gas-phase dissociative ionization e⁻ + PhCN → C7H4N⁺ (SMILES N#Cc1[c]cccc1) + H + 2 e⁻, parent molecule: benzonitrile | ωB97M-V//ωB97X-D3(BJ) | thermochemical threshold Eth(0 K) 13.79 eV
dissociative electron capture by gaseous TeHCl to give TeCl + H⁻ | B2GP-PLYP-D3(BJ)//ωB97X-D3(BJ) (remark: not checked against measurements) | thermochemical threshold Eth(0 K) 1.97 eV
dissociative electron capture by gaseous SiH2FBr to give SiH2F⁻ and atomic bromine | ωB97M-V//ωB97X-D3(BJ) (remark: not checked against measurements) | thermochemical threshold Eth(0 K) 2.57 eV
gas-phase dissociative ionization e⁻ + Ru(EtCp)Me(CO) → RuMe(CO) + EtCp⁺ + 2 e⁻ | ωB97M-V//ωB97X-D3(BJ) (remark: not checked against measurements; a ground state's spin is unsure) | thermochemical threshold Eth(0 K) 11.75 eV
CF2Br⁺ + Br + 2e⁻ channel in electron ionization of gaseous CF2Br2 | PBE0-D3(BJ)//ωB97X-D3(BJ) | thermochemical threshold Eth(0 K) 11.07 eV
gas-phase dissociative ionization e⁻ + Ti(NEtMe)4 → Ti(NEtMe)3 + NEtMe⁺ (rearranged) + 2 e⁻ | ωB97M-V//ωB97X-D3(BJ) (remark: not checked against measurements) | thermochemical threshold Eth(0 K) 8.43 eV
dipolar dissociation (DD) channel e⁻ + InH2(NH2) → H⁻ + [InH(NH2)]⁺ + e⁻ (gas phase) | B2GP-PLYP-D3(BJ)//ωB97X-D3(BJ) (remark: not checked against measurements; a structure keeps a stray imaginary mode) | thermochemical threshold Eth(0 K) 9.07 eV
gas-phase dissociative ionization e⁻ + NHMe → CH3⁺ + NH + 2 e⁻, parent molecule: methylaminyl radical | r2SCAN-D4//ωB97X-D3(BJ) (remark: not checked against measurements) | thermochemical threshold Eth(0 K) 13.37 eV
gas-phase dissociative ionization e⁻ + SeH(OtBu) → Se(OtBu) + H⁺ + 2 e⁻ | PBE0-D3(BJ)//ωB97X-D3(BJ) (remark: not checked against measurements) | thermochemical threshold Eth(0 K) 16.48 eV
gas-phase dissociative electron attachment e⁻ + GeH2(OMe)2 → GeH2(OMe) + OCH3⁻ | B2GP-PLYP-D3(BJ)//ωB97X-D3(BJ) (remark: not checked against measurements) | thermochemical threshold Eth(0 K) 2.43 eV
the gas-phase dissociative electron attachment e⁻ + ZnEt(vinyl) → Zn(vinyl) + C2H5⁻ | CCSD(T)//ωB97X-D3(BJ) (remark: not checked against measurements) | thermochemical threshold Eth(0 K) 3.25 eV
the gas-phase dissociative electron attachment e⁻ + SnCl2Br2 → SnClBr2⁻ + Cl | PBE0-D3(BJ)//ωB97X-D3(BJ) (remark: not checked against measurements) | thermochemical threshold Eth(0 K) -0.51 eV